formula & case & theory & remark & harmonic O-H stretch wavenumber [cm-1] & O-H bond length [Å] & Bader charge of H [e] \\
\hline
interstitial hydrogen in amorphous indium zinc oxide (In:Zn = 1:2) & charge state q = -1, hydroxyl with r(O–Zn) = 1.97, 2.13 Å, r(O–In) = 2.41 Å and r(H···O) = 2.23 Å to the next O & r2SCAN meta-GGA & a learned potential made the glass; this method's wavenumbers just missed their lab check & 3619 & 0.972 & 0.57 \\